{"formula": "W(110)-electrode/monoclinic HfO2(010)/W(110)-electrode structure", "case": "W atom (bonded to 10 W at 2.65 to 3.15 Å and 1 Hf at 3.15 Å; 3.8 Å from the defect's centre; in the electrode's outer plane) at N on O's site (1.5 Å outside the electrode's outer plane) in a stack", "xc": "PBEsol ΔSCF on r2SCAN geometries", "remark": "atoms' shifts narrowly missed their lab check; one small model of the interface; atoms move off their sites", "core-level W 4f7/2 binding energy (from the Fermi level, calibrated to one measured line) [eV]": 30.63, "core-level W 4f binding-energy shift (relative to the mean line inside the electrode without the defect) [eV]": -0.46, "initial-state part of the W 4f shift (relative to the mean line inside the electrode without the defect) [eV]": -0.31, "final-state (screening) part of the W 4f shift (relative to the mean line inside the electrode without the defect) [eV]": -0.15}
{"formula": "clean W(110) surface", "case": "surface W atom (bonded to 10 W, and to N of the adsorbate; 0.1 Å above the adsorbate-free surface's top heavy atom; one of 2 alike) beside the adsorbed product of the step SiH3(NiPr2) → SiH3* + NiPr2*, at a coverage of 0.88/nm²", "xc": "PBEsol ΔSCF on r2SCAN+rVV10 geometries", "remark": "its lab check passed, but had no case like this; the product may have lower forms", "core-level W 4f7/2 binding energy (from the Fermi level, calibrated to one measured line) [eV]": 31.25, "core-level W 4f7/2 binding-energy shift (relative to the substrate's own line) [eV]": -0.14}
{"formula": "clean Cu(111) surface", "case": "W atom (in C5O5W; bonded to 5 C, and to 2 Cu of the surface) of the adsorbed product of the step W(CO)6 → W(CO)5* + CO*, at a coverage of 1.14/nm²", "xc": "RPBE ΔSCF on r2SCAN+rVV10 geometries", "remark": "its lab check passed, but had no case like this; its calibration, in a metal, may not carry over; the product may have lower forms; less sure for a transition metal in a compound", "core-level W 4f7/2 binding energy (from the Fermi level, calibrated to one measured line) [eV]": 31.29}
{"formula": "orthorhombic Hf0.5Zr0.5O2 between W(001) electrodes with 6.0 more O per nm²", "case": "W atom (bonded to 12 W at 2.61 to 3.30 Å; 3.4 Å from the defect's centre; 1.5 Å into the electrode from the electrode's outer plane that the polarization points towards) at Al on W's site (0.6 Å outside the electrode's outer plane that the polarization points towards) in a stack", "xc": "LAK ΔSCF on r2SCAN geometries", "remark": "atoms' shifts narrowly missed their lab check; one small model of the interface; the stack has a lower, rebuilt form", "core-level W 4f7/2 binding energy (from the Fermi level, calibrated to one measured line) [eV]": 31.00, "core-level W 4f binding-energy shift (relative to the mean line inside the electrode without the defect) [eV]": -0.03}